- B-type Sc2O3, +4.5% [001] uniaxial strain: MACE-MPA-0 (machine-learned potential) strain energy 17.57 meV per atom, σ (uniaxial, tension positive) 9.995 GPa